{"formula": "TiGeO4", "sg": "Cmmm", "xc": "PBEsol", "remark": "doubtful", "ε(0)": 65.2}
{"formula": "MgB2SnO6", "sg": "R-3", "xc": "PBE", "ε(0)": 8.8}
{"formula": "LuScInN3", "sg": "Imm2", "xc": "PBEsol", "ε(0)": 46.1}
{"formula": "SrMgH4", "sg": "Cmc21", "case": "at 4 GPa", "xc": "PBE", "ε(0)": 12.1}
{"formula": "YGaAl2N4", "sg": "P3m1", "xc": "PBE", "ε(0)": 11.7}
{"formula": "tungsten disulfide (WS2)", "sg": "P6_3/mmc", "case": "+4.5% biaxial strain in the (0001) plane", "xc": "PBE+D3(BJ)", "ε(0)": 12.4}
{"formula": "Cs2LiGaH4F2", "sg": "C2/m", "case": "+2% uniaxial strain along [001]", "xc": "PBEsol", "ε(0)": 9.5}
{"formula": "KGaF4", "sg": "I-4m2", "xc": "PBE", "ε(0)": 7.0}
{"formula": "calcite calcium carbonate", "sg": "R-3c", "xc": "PBEsol", "ε(0)": 8.8, "observed": "static permittivity 8.67 (calcite)"}
{"formula": "Tl3NbSe4", "sg": "I-43m", "case": "on the lattice of Tl3VSe4", "xc": "PBE", "ε(0)": 19.7}
{"formula": "Janus SnSSe", "sg": "P3m1", "xc": "PBE+D3(BJ)", "remark": "doubtful", "ε(0)": 18.3}
{"formula": "Sc2GeSiO7", "sg": "Cm", "case": "at 8 GPa", "xc": "PBE", "ε(0)": 11.4}
{"formula": "2H-aluminum phosphide", "xc": "LDA", "ε(0)": 10.6, "observed": "AlP (F-43m): static permittivity 9.8 (300 K)"}
{"formula": "ordered Mg0.5Zn0.5O", "sg": "P3m1", "case": "at 5 GPa", "xc": "PBE", "ε(0)": 7.3}
{"formula": "YAgTe2", "sg": "P-42_1m", "case": "+1% uniaxial strain along [110]", "xc": "PBEsol", "remark": "doubtful", "ε(0)": 19.4}
{"formula": "wurtzite cadmium sulfide", "sg": "P6_3mc", "xc": "PBE", "remark": "doubtful", "ε(0)": 10.1, "observed": "static permittivity 9.53 (compressional-mode transducer orientation)"}